Simulation summary

third transition state in the aqueous cleavage of the Si-N bond of Si(NHSiH3)(OSiH3)(OH)-NHSiH3 (a cluster model of silicon oxynitride) by OH⁻, 3 further explicit waters, etchant at 1 mol/L, associative path; at this point: Si-N breaks by B3LYP-D4/C-PCM → Si-N distance (bond to the leaving group) 2.433 Å, magnitude of the imaginary frequency 113 cm-1